Simulation summary

RhAl2 (P4/mmm) was studied in GGA-PBEsol, where its electronic DOS in a window of about ±0.2 eV centered on the Fermi energy equals 0.414 states/eV per atom, its Fermi-surface average of vF equals 7.323 10⁵ m/s, its Hill shear modulus equals 68.77 GPa, its polycrystalline Young's modulus (Hill) equals 176.9 GPa, its elastic stiffness coefficient c11 equals 261.3 GPa and its elastic stiffness coefficient c12 equals 42.91 GPa.